{"formula": "MnAmTeO6", "sg": "C2/c, #15", "xc": "DFT-HSE06", "theoretical E_gap [eV]": 2.50}
{"formula": "Rb3Hg2Cl7", "sg": "I4/mmm, #139", "xc": "DFT-HSE06", "theoretical E_gap [eV]": 1.61}